- wurtzite GaN [P63mc], interstitial Ir, net spin 0 μB at charge +3 and 1 μB at charge +2, in a metastable form at charge +2: HISS + one-dimensional multiphonon theory with HSE06 coupling (remark: one charge is never the lowest (negative U); the carrier changes its orbital on the way; the repulsion is overstated; such values missed their lab check badly, and real capture can be far faster) direct MPE hole capture cross section at 300 K (initial charge +2) 2.8e-22 cm²
- β-Ga2O3, native Ga interstitial, net spin 0 μB at charge +3 and 1 μB at charge +2: HSE06 + one-dimensional multiphonon theory (remark: one charge is never the lowest (negative U); from an extrapolated curve; near or past the s-wave limit, so it only shows fast capture; such values missed their lab check badly, and real capture can be far faster) direct multiphonon-emission cross section for conduction-band electron capture at 300 K, q = +3 1.7e-13 cm², direct multiphonon-emission cross section for conduction-band electron capture at 150 K, q = +3 4.4e-14 cm², direct multiphonon-emission cross section for conduction-band electron capture at 450 K, q = +3 3.3e-13 cm², direct multiphonon rate coefficient for electron capture at T = 300 K into the defect with initial charge q = +3 3.8e-06 cm³/s, Eσ for electron capture near 300 K, initial charge state q = +3 0.05 eV
- α-Al2O3 [R-3c], Br on O's site, net spin 1 μB at charge +2 and 0 μB at charge +1, in a metastable form at charge +1: r²SCAN + one-dimensional multiphonon theory with HSE06 coupling (remark: one charge is never the lowest (negative U); other routes probably dominate; such values missed their lab check badly, and real capture can be far faster) direct MPE hole capture cross section at 300 K (initial charge +1) 6.7e-22 cm²
- 2H-AlN, N antisite on the Al site, net spin 0 μB at charge 0 and 1 μB at charge -1, in a metastable form at charge -1: HISS + one-dimensional multiphonon theory with HSE06 coupling (remark: a lower electronic state was found; one vibration describes it poorly; such values missed their lab check badly, and real capture can be far faster) direct multiphonon-emission cross section for conduction-band electron capture at 300 K, q = 0 2e-14 cm²
- α-quartz SiO2 [P3221], Os on Si's site, net spin 2 μB at charge 0 and 3 μB at charge -1, in a metastable form at charge 0: HSE06 + one-dimensional multiphonon theory (remark: a lower electronic state was found; the carrier changes its orbital on the way; other routes probably dominate; such values missed their lab check badly, and real capture can be far faster) direct multiphonon-emission cross section for conduction-band electron capture at 300 K, q = 0 3.3e-23 cm², direct multiphonon-emission cross section for conduction-band electron capture at 150 K, q = 0 6e-24 cm², direct multiphonon-emission cross section for conduction-band electron capture at 450 K, q = 0 1.9e-22 cm², direct multiphonon rate coefficient for electron capture at T = 300 K into the defect with initial charge q = 0 5.5e-16 cm³/s, Eσ for electron capture near 300 K, initial charge state q = 0 0.09 eV
- Si-I, complex of a single vacancy and the H interstitial, net spin 0 μB at charge +1 and 1 μB at charge 0: HSE06 + one-dimensional multiphonon theory (remark: from an extrapolated curve; such values missed their lab check badly, and real capture can be far faster) direct MPE hole capture cross section at 300 K (initial charge 0) 2.7e-14 cm², direct MPE hole capture cross section at 150 K (initial charge 0) 4.3e-14 cm², direct MPE hole capture cross section at 450 K (initial charge 0) 1.9e-14 cm², hole trapping coefficient at 300 K via direct multiphonon emission, trap charge state 0 prior to capture 4.2e-07 cm³/s, activation energy of the hole capture cross section near 300 K for charge state 0 -0.02 eV
- monoclinic ZrO2 [P21/c, #14], Rh substitutional on Zr, net spin 1 μB at charge 0 and 0 μB at charge -1: HISS + one-dimensional multiphonon theory with HSE06 coupling (remark: the host also self-traps holes; from an extrapolated curve; other routes probably dominate; such values missed their lab check badly, and real capture can be far faster) direct MPE hole capture cross section at 300 K (initial charge -1) 5.7e-19 cm²
- β-Si3N4 [P63/m, #176], As substitutional on Si, net spin 1 μB at charge 0 and 0 μB at charge -1, in a metastable form at charge -1: r²SCAN + one-dimensional multiphonon theory with HSE06 coupling (remark: one charge is never the lowest (negative U); one vibration describes it poorly; depends on where the coupling is taken; such values missed their lab check badly, and real capture can be far faster) direct multiphonon-emission cross section for conduction-band electron capture at 300 K, q = 0 5.4e-16 cm²